{"compound": "La3CuAl3Si2", "space_group": "P-62m", "method": "HSE03", "calculated band gap [eV]": 0.0}
{"compound": "PtWZr6", "space_group": "I4/mmm", "system": "at 4.5 GPa", "method": "PET-OMAD-S (machine-learned potential)", "lowest optical phonon at the zone centre (negative if imaginary) [cm⁻¹]": 99.66}
{"compound": "Pt2ZrHfS6Se2", "space_group": "Cm", "method": "rVV10", "calculated band gap [eV]": 0.3}
{"compound": "PdNb2", "space_group": "Fmmm", "method": "PBEsol+DMFT", "calculated band gap [eV]": 0.0}
{"compound": "MnMo2V", "space_group": "F-43m", "method": "RPA@PBEsol", "remark": "doubtful: it includes the strain energy of another functional's geometry", "formation energy [eV/atom]": -0.1}
{"compound": "Li2AlGaS3Se", "space_group": "P1", "method": "PBEsol", "formation energy [eV/atom]": -1.1}
{"compound": "Ag3AsSe4", "space_group": "P-43m", "system": "(111) biaxial strain, ε = -1.6%", "method": "r²SCAN", "lattice constant a [Å]": 5.913, "density [g/cm³]": 5.743, "mean distance to the nearest neighbour [Å]": 2.473, "shortest distance from As to its first shell of neighbours [Å]": 2.387, "longest distance from As to its first shell of neighbours [Å]": 2.393, "strain normal to the (111) plane [%]": 1.869}
{"compound": "FeIr2Zr", "space_group": "P4/mmm", "method": "PET-OMat-S (machine-learned potential)", "highest zone-centre vibration of the computed cell [cm⁻¹]": 237.9}
{"compound": "L10 IrTa", "method": "PET-OMAD-S (machine-learned potential)", "remark": "without LO-TO splitting", "highest zone-center phonon [cm-1]": 183}
{"compound": "Ga3Ru4Mn", "space_group": "R-3m", "method": "r²SCAN", "remark": "not the ground state; without LO-TO splitting", "highest zone-center phonon [cm-1]": 243}
{"compound": "Na2RbSbSeS3", "space_group": "Cm", "system": "cell parameters taken from CsNa2SbSeS3", "method": "DD-PBE0", "calculated smallest direct gap [eV]": 4.158}
{"compound": "SnAl2In", "space_group": "Fm-3m", "method": "PBEsol", "calculated band gap [eV]": 0.0}
{"compound": "Hg2GeTe4", "space_group": "I-4", "system": "shear strain of +2.25% between the [001] and [100] directions", "method": "HSE06", "lowest optical phonon at the zone centre (negative if imaginary) [cm⁻¹]": 34.78}
{"compound": "CsRbSb2STe3", "space_group": "P1", "method": "AM05", "remark": "doubtful", "hole mass (harmonic mean over directions) [m_e]": 2.196}
{"compound": "Pt5YTe", "space_group": "P4/mmm", "method": "PET-OMat-S (machine-learned potential)", "bulk modulus [GPa]": 148}
{"compound": "BaZnOTe", "space_group": "P3m1", "method": "HISS+SOC", "lowest optical phonon at the zone centre (negative if imaginary) [cm⁻¹]": 69.75}
{"compound": "AuLiS", "space_group": "Cmcm", "method": "vdW-DF3-opt2", "hole mass (harmonic mean over directions) [m_e]": 0.661, "shear modulus (Hill average) [GPa]": 8.11, "Young's modulus (Hill average) [GPa]": 21.91, "Poisson's ratio (Hill average)": 0.350, "longitudinal speed of sound in a polycrystal [km/s]": 2.294}
{"compound": "VCsAs2", "space_group": "Fd-3m", "method": "LDA", "volume [Å³/atom]": 35}
{"compound": "AuV", "space_group": "P4/nmm", "system": "at 8 GPa", "method": "PBEsol", "calculated band gap [eV]": 0.0}
{"compound": "Al3InTe4", "space_group": "P63mc", "method": "MS2", "calculated band gap [eV]": 1.1}
{"compound": "BaTa2O6", "space_group": "P4/mmm", "method": "HSE06", "calculated band gap [eV]": 3.6, "lab value": "BaTa2O6 (orthorhombic): band gap = 4.1 eV"}
{"compound": "InAgSn8", "space_group": "C222", "method": "LDA", "density of states within about 0.2 eV of the Fermi level [states/eV per atom]": 0.491}
{"compound": "Nb4N5", "space_group": "I4/m", "system": "-0.75% strain applied along the [100] axis", "method": "PBEsol", "lowest optical phonon at the zone centre (negative if imaginary) [cm⁻¹]": 142.3}
{"compound": "rhombohedral BN", "system": "-1% strain applied along the [11-20] axis", "method": "r2SCAN+rVV10", "energy relative to the unstrained cell [meV/atom]": 2.574, "uniaxial stress, positive in tension [GPa]": -9.112}